Computed values

We ran TASK on r2SCAN geometries on P-doped Si3Ge (P-4m2, 0.694% of Si sites substituted, 2.5×10²⁰ cm⁻³) (ordered alloy, periodic array of neutral dopants, site beside 4 Si, at the undoped r2SCAN lattice, site symmetry -42m, no spin-orbit coupling) (remark: not checked against measurements; another form is close in energy, and other methods may prefer it) and found that its energy of the conduction valley at 0.33 of the way from Γ to Z relative to the band edge (undoped host) is 0.254 eV and its change on doping in the energy of the conduction valley at 0.33 of the way from Γ to Z relative to the band edge is -0.016 eV.
When B-substituted Si3Ge (P-4m2, 1.56% of Ge atoms replaced, dopant density 1.9×10²⁰ cm⁻³) (ordered alloy, neutral dopants in a periodic supercell, undoped r2SCAN lattice parameters, without SOC) is calculated with LAK on r2SCAN geometries (remark: not checked against measurements), the energy of the conduction valley at 0.33 of the way from Γ to Z relative to the band edge (undoped host) is 0.156 eV and the change on doping in the energy of the conduction valley at 0.33 of the way from Γ to Z relative to the band edge is -0.005 eV.
When As-substituted Si3Ge (P-4m2, 3.12% of Ge atoms replaced, dopant density 3.8×10²⁰ cm⁻³) (ordered alloy, neutral dopants in a periodic supercell, undoped r2SCAN lattice parameters, without SOC) is calculated with LAK on r2SCAN geometries (remark: not checked against measurements), the energy of the conduction valley at 0.33 of the way from Γ to Z relative to the band edge (undoped host) is 0.156 eV and the change on doping in the energy of the conduction valley at 0.33 of the way from Γ to Z relative to the band edge is 0.055 eV.
We ran TASK on r2SCAN geometries on Bi-doped Si3Ge (P-4m2, 1.5×10²¹ cm⁻³, 12.5% of Ge sites substituted) (ordered alloy, neutral dopants in a periodic supercell, undoped r2SCAN lattice parameters, without SOC) (remark: not checked against measurements) and found that its energy of the conduction valley at 0.33 of the way from Γ to Z relative to the band edge (undoped host) is 0.254 eV and its change on doping in the energy of the conduction valley at 0.33 of the way from Γ to Z relative to the band edge is 0.225 eV.
We ran TASK on r2SCAN geometries on Te-substituted Si3Ge (P-4m2, 6.25% of Ge atoms replaced, dopant density 7.5×10²⁰ cm⁻³) (ordered alloy, neutral dopants in a periodic supercell, undoped r2SCAN lattice parameters, without SOC) (remark: not checked against measurements) and found that its energy of the conduction valley at 0.33 of the way from Γ to Z relative to the band edge (undoped host) is 0.254 eV and its change on doping in the energy of the conduction valley at 0.33 of the way from Γ to Z relative to the band edge is 0.134 eV.
We ran DFT-r2SCAN on Si3Ge (P-4m2) with Sn on 2.08% of the Ge sites (2.5×10²⁰ cm⁻³) (ordered alloy, periodic array of neutral dopants, at the undoped r2SCAN lattice, no spin-orbit coupling) (remark: not checked against measurements) and found that its energy of the conduction valley at 0.33 of the way from Γ to Z relative to the band edge (undoped host) is 0.189 eV and its change on doping in the energy of the conduction valley at 0.33 of the way from Γ to Z relative to the band edge is 0.001 eV.
When In-substituted Si3Ge (P-4m2, 2.08% of Si atoms replaced, dopant density 7.5×10²⁰ cm⁻³) (ordered alloy, periodic array of neutral dopants, site beside 2 Si and 2 Ge, at the undoped r2SCAN lattice, site symmetry mm2, no spin-orbit coupling) is calculated with LAK on r2SCAN geometries (remark: not checked against measurements; another form is close in energy, and other methods may prefer it), the energy of the conduction valley at 0.33 of the way from Γ to Z relative to the band edge (undoped host) is 0.156 eV and the change on doping in the energy of the conduction valley at 0.33 of the way from Γ to Z relative to the band edge is 0.010 eV.
We ran HSE06 on r2SCAN geometries on Ga-doped Si3Ge (P-4m2, 1.5×10²¹ cm⁻³, 4.17% of Si sites substituted) (ordered alloy, periodic array of neutral dopants, site beside 2 Si and 2 Ge, at the undoped r2SCAN lattice, site symmetry mm2, no spin-orbit coupling) (remark: not checked against measurements; another form is close in energy, and other methods may prefer it) and found that its energy of the conduction valley at 0.33 of the way from Γ to Z relative to the band edge (undoped host) is 0.180 eV and its change on doping in the energy of the conduction valley at 0.33 of the way from Γ to Z relative to the band edge is 0.001 eV.
When Sb-substituted Si3Ge (P-4m2, 3.12% of Ge atoms replaced, dopant density 3.8×10²⁰ cm⁻³) (ordered alloy, neutral dopants in a periodic supercell, undoped r2SCAN lattice parameters, without SOC) is calculated with LAK on r2SCAN geometries (remark: not checked against measurements), the energy of the conduction valley at 0.33 of the way from Γ to Z relative to the band edge (undoped host) is 0.156 eV and the change on doping in the energy of the conduction valley at 0.33 of the way from Γ to Z relative to the band edge is 0.036 eV.
When B-substituted Si3Ge (P-4m2, 2.08% of Si atoms replaced, dopant density 7.5×10²⁰ cm⁻³) (ordered alloy, periodic array of neutral dopants, site beside 4 Si, at the undoped r2SCAN lattice, site symmetry -42m, no spin-orbit coupling) is calculated with DFT-r2SCAN (remark: not checked against measurements; another form is close in energy, and other methods may prefer it), the energy of the conduction valley at 0.33 of the way from Γ to Z relative to the band edge (undoped host) is 0.189 eV and the change on doping in the energy of the conduction valley at 0.33 of the way from Γ to Z relative to the band edge is 0.035 eV.
We ran HSE06 on r2SCAN geometries on Si3Ge (P-4m2) with P on 12.5% of the Ge sites (1.5×10²¹ cm⁻³) (ordered alloy, periodic array of neutral dopants, at the undoped r2SCAN lattice, no spin-orbit coupling) (remark: not checked against measurements) and found that its energy of the conduction valley at 0.33 of the way from Γ to Z relative to the band edge (undoped host) is 0.180 eV and its change on doping in the energy of the conduction valley at 0.33 of the way from Γ to Z relative to the band edge is 0.060 eV.
We ran DFT-r2SCAN on B-substituted Si3Ge (P-4m2, 2.08% of Ge atoms replaced, dopant density 2.5×10²⁰ cm⁻³) (ordered alloy, neutral dopants in a periodic supercell, undoped r2SCAN lattice parameters, without SOC) (remark: not checked against measurements) and found that its energy of the conduction valley at 0.33 of the way from Γ to Z relative to the band edge (undoped host) is 0.189 eV and its change on doping in the energy of the conduction valley at 0.33 of the way from Γ to Z relative to the band edge is -0.007 eV.